1. tetragonal Al12W2NbTi in I4/mmm, neutral Nb on the W site, 32-atom supercell: PBEsol density of electronic states g(E) within roughly 0.4 eV on either side of the Fermi level 0.273 states/eV per atom
2. (100)-oriented orthorhombic Hg2Rb surface in Imma, t_film = 8.0 Å: PBE vacuum work function 1.78 eV
3. tetragonal CuSnO2 in P4mm: MACE-MPA-0 (machine-learned potential) (remark: doubtful: it includes the strain energy of another functional's geometry) formation enthalpy -0.95 eV atom⁻¹
4. orthorhombic Ni3Pd2Co in Amm2: MACE-MPA-0 (machine-learned potential) (remark: without LO-TO splitting) ω_max(Γ) 239 1/cm
5. MgZn2O3 in P31m: MACE-MPA-0 (machine-learned potential) formation enthalpy -1.97 eV atom⁻¹
6. RuNi2Si6 in Immm, (001) surface, 11.6 Å film: r²SCAN density of electronic states g(E) within roughly 0.2 eV on either side of the Fermi level 0.346 states/eV per atom
7. (110)-oriented L10 GaMn surface in P4/mmm, t_film = 13.4 Å: PBE average nearest-neighbor distance 2.630 Å, geometric slab thickness excluding atomic radii 11.94 Å, minimum distance between any two atoms 2.610 Å
8. Al2NP in P3m1, (11-20) surface, 5.2 Å film: rSCAN theoretical Eg^dir 1.993 eV
9. Cr3Si in Pm-3n, Al substituting for Si, 1 in 8: TPSS density of electronic states g(E) within roughly 0.4 eV on either side of the Fermi level 0.703 states/eV per atom
10. rhombohedral GeSb2STe3 in R3m: AM05 (remark: doubtful: the gap is so narrow that the bands may be inverted) orientationally averaged effective hole mass (harmonic average) 0.090 m0
11. orthorhombic MoW4N5 in Amm2: PBEsol incompressibility 399 GPa
12. orthorhombic Cu3Ba2YO7 in Pmmm: r²SCAN density of electronic states g(E) within roughly 0.4 eV on either side of the Fermi level 0.246 states/eV per atom